Simulation summary

unsupported 8-cation-layer HfO2 (110) slab cleaved from the tetragonal P42/nmc phase, hkl for a 3.6 × 3.6 × 5.2 Å cell, adsorbate-free, in-plane cell optimized, areas quoted as cleaved | HSE06 on r2SCAN+rVV10 geometries (remark: this method missed its lab check; the k-mesh can miss a band edge) | ionization energy from the bulk VBM at the surface with the higher vacuum level 9.15 eV | ionisation energy from the bulk band edge (face with the lower vacuum level) 9.06 eV
m-Hf0.5Zr0.5O2 (110) slab in vacuum (P21/c, 8 cation layers), 38 Å² in-plane cell with alternate Hf and Zr layers, 1 O replaced by 1 × 2 Cl at each of the two surfaces | r2SCAN+rVV10 (remark: not checked against measurements; the k-mesh can miss a band edge) | ionisation energy on the higher-vacuum-level side 8.43 eV | lower of the two faces' vacuum levels minus the valence band edge energy 8.29 eV | electron affinity χ on the side with the higher vacuum level 4.59 eV | electron affinity relative to the lower of the film's two vacuum levels 4.45 eV | computed energy band gap (counting any surface states) 3.8 eV